Simulation summary

| crystal | space group | system | method | remark | result |
|---|---|---|---|---|---|
| hexagonal gadolinium indate | - | Gd-site Hf (site 2 of 2), 1 in 6 | PBEsol | doubtful | total spin magnetic moment of the cell 34.64 Bohr magnetons; largest single-site spin moment (m_max) 6.866 Bohr magnetons |
| Hf5AlPb2 | I4/mcm | (101) surface, 12.3 Å film | optPBE-vdW | - | work function Φ 3.9 eV |
| Ag4CuNi4 | C2/m, No. 12 | - | PET-OMat-S (machine-learned potential) | - | K0 123 GPa |
| Ag3SbTe4 | Pmn21 | Si substituting for Sb, 1 in 4 | HSE06 | - | theoretical largest Eg near the Fermi energy 0.853 eV; theoretical energy separation between the highest filled and lowest empty states 0.000 eV |